Simulation summary

r2SCAN meta-GGA run on orthorhombic IrMo (Pmma) finished: formation energy = -0.33 eV/atom
HSE06 hybrid DFT run on Nb5Ta (P-62m) (remark: doubtful: it includes the strain energy of another functional's geometry) finished: formation energy = 0.32 eV/atom
MS-PBEl run on orthorhombic Al3Ir2PtCo2 (Pmm2) (remark: doubtful: it includes the strain energy of another functional's geometry) finished: formation energy = -0.51 eV/atom
r2SCAN meta-GGA run on tetragonal Pt9CrSc2 (P4/mmm) finished: formation energy = -0.85 eV/atom
HSE06 hybrid DFT run on orthorhombic Zn3Pt4Mn (Pmmm) finished: formation energy = -0.75 eV/atom
r2SCAN+rVV10 run on Ta2CoAl4 (Cm) (remark: doubtful: it includes the strain energy of another functional's geometry) finished: formation energy = -0.21 eV/atom
LAK run on monoclinic Ti2BiNaO6 (C2/c) (remark: doubtful: it includes the strain energy of another functional's geometry) finished: formation energy = -2.66 eV/atom
HSE06 hybrid DFT run on tetragonal CoRh2Si (I4/mmm) (remark: doubtful: it includes the strain energy of another functional's geometry) finished: formation energy = -0.73 eV/atom
PET-OMat-S (machine-learned potential) run on tetragonal Al2NiTi (P4/mmm) finished: formation energy = -0.55 eV/atom
PET-MAD-S 1.6+D3(BJ) (machine-learned potential) run on monoclinic SnTi2Hf2S10 (C2/m) finished: formation energy = -1.50 eV/atom
OFR2 run on CaAu5Si2 (Immm) (remark: doubtful: it includes the strain energy of another functional's geometry) finished: formation energy = -0.31 eV/atom
r2SCAN-L run on rhombohedral Pb3GeSi10 (R3m) (remark: doubtful: it includes the strain energy of another functional's geometry) finished: formation energy = 0.28 eV/atom
SevenNet-0 (machine-learned potential) run on tetragonal Zn2B2SiO7 (P-42_1m) finished: formation energy = -2.14 eV/atom
AM05 run on rhombohedral CuAu2Sb4 (R-3m) finished: formation energy = 0.00 eV/atom
r2SCAN meta-GGA run on CdZnSi2O6 (P3m1) finished: formation energy = -1.80 eV/atom
MACE-MPA-0 (machine-learned potential) run on monoclinic Mn2Sr2CP2 (C2/m) finished: formation energy = -0.65 eV/atom